Computed values

Task: estimate the r2SCAN result for orthorhombic Ga4Nb3Ti (Pmm2, #25).
Answer: K_0 157 GPa

Task: estimate the MACE-MPA-0 (machine-learned potential) result for monoclinic Ba3O6Ta (C2/m, #12).
Answer: K_0 74 GPa

Q: What does rVV10 give for orthorhombic AlBrO (Pmmn, #59)?
A: The K_0 is 52 GPa.

Q: What does SevenNet-0 (machine-learned potential) give for orthorhombic Cu3FePd3Pt (Pmm2, #25)?
A: The K_0 is 155 GPa.

Task: estimate the PET-OMat-S (machine-learned potential) result for Co3Ga2Ge2 (R-3m).
Answer: K_0 152 GPa

Task: estimate the PBEsol result for orthorhombic O3SrZn2 (Immm, #71).
Answer: K_0 130 GPa

Q: What does PBEsol give for Nb2Ru5 (R-3m)?
A: The K_0 is 274 GPa.

Q: What does PET-OMat-S (machine-learned potential) give for Rh2NiCuAl4 (Amm2)?
A: The K_0 is 160 GPa.